Computed values

formula; space group; system; method; remark; result
BaCuP₂O₇; #2; -; HLE16; -; max. atomic spin moment m_s 0.539 μ_B
Hf₅TiCN₅; #6; neutral carbon-on-nitrogen antisite (site 4 of 5), 24-atom cell, from the pure elements; r2SCAN+SOC; doubtful: it includes the strain energy of another functional's geometry; energy of formation 1.2 eV
Ti₂Te; #139; neutral missing titanium atom, 27-atom cell; PBEsol+DMFT; -; "maximum long-time d-shell magnetic moment in the paramagnetic phase 0.275 μ_B; largest instantaneous d-shell magnetic moment 1.696 μ_B"
Y₄NiPd₃Si₂; #8; -; r²SCAN; -; "electronic density of states near the Fermi level (within about 0.4 eV) 0.606 states/eV per atom; excess enthalpy over a mechanical mixture of Immm Y₂Ni₂Si and Immm Y₂Pd₂Si 2.219 meV per atom"
Pb4SnSTe4; Cm; (010) surface, 6.9 Å film; PBEsol; -; electron affinity 4.1 eV
Ba₃NiSb₂O₉; #164; neutral missing barium atom (site 1 of 2), 30-atom cell, from the pure elements; PBEsol; doubtful; energy of formation 8.2 eV
CoVO₄; #12; (100) slab, 5.5 Å film; PBEsol; -; electron affinity 6.8 eV
CoPt₅Ni₄; #123; (110) slab, 7.6 Å film; r²SCAN; -; magnetic moment 0.8 Bohr magnetons per atom
AgZn4In; F-43m; Ga substituting for Zn, 1 in 16; PBEsol; doubtful; substitution energy 0.2 eV
MgPd₂As; #63; -; r²SCAN; -; V/N 16 Å^3/atom
Ba₂NbN₃; #15; (001) slab, 19.7 Å film; r2SCAN+D3(BJ); doubtful: it includes the strain energy of another functional's geometry; surface energy σ 0.9 J/m2
YCuP; #187; -; HSE06; -; "electronic density of states near the Fermi level (within about 0.2 eV) 0.369 states/eV per atom; mean Fermi speed 5.382 10⁵ m/s"
Na₄La₂TcReN₈; #5; -; PBEsol; doubtful: the cell and its end members may not have kept one structure; excess enthalpy over a mechanical mixture of I4̄ Na₂LaReN₄ and I4̄ Na₂LaTcN₄ 0.108 meV per atom
Hf₂Ir₂CoNiAl₂; #115; -; PBEsol; -; "lattice parameter a 4.352 Å; c 6.174 Å"
Ag₂AlF₅; #71; (100) slab, 9.2 Å film; AM05; doubtful: it includes the strain energy of another functional's geometry; surface energy σ 0.6 J/m2
YAlCO; #166; (112̄0) slab, 5.2 Å film; r²SCAN; -; electron affinity 2.8 eV